First-principles data

tetragonal tin tetrafluoride (I4/mmm, tetragonal) was studied in r²SCAN+D3(BJ), where its calculated widest band gap in the vicinity of the Fermi level equals 4.219 eV and its calculated energy separation between the highest filled and lowest empty states equals 4.219 eV.
Within PBE, a Zn atom occupying an Al lattice site in zinc blende aluminium phosphide (F4̄3m, cubic) (substituted fraction x = 1/27) is found to have a lattice parameter a of 5.505 Å, an average distance from the dopant site to its 4 nearest neighbors of 2.387 Å and a per-atom volume change ΔV/V0 of -0.055 %.
In experiments on CdTe (zinc blende, F-43m), the electron affinity is 4.28 eV (300 K). cadmium(II) telluride(110) (t_film = 20.6 Å) was studied in RPBE, where its electron affinity (EA) equals 3.92 eV.
Within HSE06+D3(BJ), chalcopyrite cadmium tin diarsenide(110) (t_film = 4.3 Å) is found to have an ionization potential (IP) of 5.66 eV.